Y$_{3}$Mg (space group #123) / r²SCAN / free-carrier plasma frequency 2.32 eV / root-mean-square Fermi velocity 2.55 ×10⁵ m/s / bulk resistivity × electron mean free path 25.2 ×10⁻¹⁶ Ω m² / smallest intraband plasma frequency 2.08 eV / maximum plasma frequency 2.44 eV / ρλ product along the best axis 23.4 ×10⁻¹⁶ Ω m²
TiVGeC (space group #164) / r²SCAN / atomic volume 12.5 Å^3/atom
KTi2F7 (potassium titanium fluoride) (space group P2/m, #10) / r2SCAN+U / electron effective mass along the b axis 2.6 m_e / electron effective mass at 13° from the c axis 8.2 m_e / effective electron mass at 13° to the a* axis 15 m_e
ZrRh$_{2}$Ag (space group #123) / r²SCAN / principal EFG component V$_{zz}$ at the Zr site -1.36 ×10²¹ V/m² / η of the EFG at Zr 0.00 / Zr quadrupolar coupling magnitude 5.79 MHz / highest NQR transition frequency for Zr 1.74 MHz / principal EFG component V$_{zz}$ at the Rh site -6.91 ×10²¹ V/m² / η of the EFG at Rh 0.38